Calculated properties

## 4H-SiC (P63mc), As on Si's site next to Cl on C's site, on the hexagonal site of C and the hexagonal site of Si, net spin 1 μB at charge +1 and 0 μB at charge 0
r2SCAN + one-dimensional multiphonon theory with HSE06 coupling results
remark: depends on the cell's size; near or past the s-wave limit, so it only shows fast capture; such values missed their lab check badly, and real capture can be far faster
σn (direct multiphonon, 300 K, q = +1): 3.2e-13 cm²